Ni2SeS (P-6m2) by r2SCAN+rVV10 => formation energy per atom -0.42 eV per atom
AgZrNS (Pmn21) by DFT-r2SCAN => formation energy per atom -1.24 eV per atom
SbB2CO6 (P1) by r2SCAN+rVV10 => formation energy per atom -1.90 eV per atom
Yb3MnAsF5 (P63mc) by r2SCAN+U => formation energy per atom -3.17 eV per atom
Fe6H (P-4m2) by DFT-r2SCAN => formation energy per atom 0.02 eV per atom
Ni3ZrO5 (Cm) by r2SCAN+U => formation energy per atom -1.98 eV per atom
HfPdAuAl (P42/mmc), no spin by DFT-r2SCAN => formation energy per atom -0.68 eV per atom
SrZn2AsP (Pnma) by DFT-r2SCAN => formation energy per atom -0.81 eV per atom